r²SCAN+rVV10 gives a neutral O-site vacancy (V_O) in Re2O13S2 (space group Pba2) (under oxygen-rich conditions) a formation enthalpy of 2.02 eV.
r²SCAN predicts that a neutral N-site vacancy (V_N) in GaZr2N (space group P63/mmc) (under nitrogen-rich conditions) has a formation enthalpy of 4.80 eV.
r²SCAN gives a neutral Sb-site vacancy (V_Sb) in Rh12Ca2Sb7 (space group P-6) (under antimony-rich conditions) a formation enthalpy of 3.13 eV.
r²SCAN gives a neutral O-site vacancy (V_O) in Ru3Ra2O8 (space group C2/m) (under oxygen-rich conditions) a formation enthalpy of 3.30 eV.
r²SCAN+rVV10 predicts that a neutral Se-site vacancy (V_Se) in Al2TeSe4 (space group I4/m) (under selenium-rich conditions) has a formation enthalpy of 2.15 eV.
r²SCAN+rVV10 gives a neutral Hg-site vacancy (V_Hg) in HgMg2Se3 (space group Cc) (under mercury-rich conditions) a formation enthalpy of 2.96 eV.
r²SCAN+rVV10 predicts that a neutral S-site vacancy (V_S) in In4CdSb4S (space group R3m) (under sulfur-rich conditions) has a formation enthalpy of 2.32 eV.
r²SCAN gives a neutral Se-site vacancy (V_Se) in AlZn2CuSe4 (space group I-4) (under selenium-rich conditions) a formation enthalpy of 3.67 eV.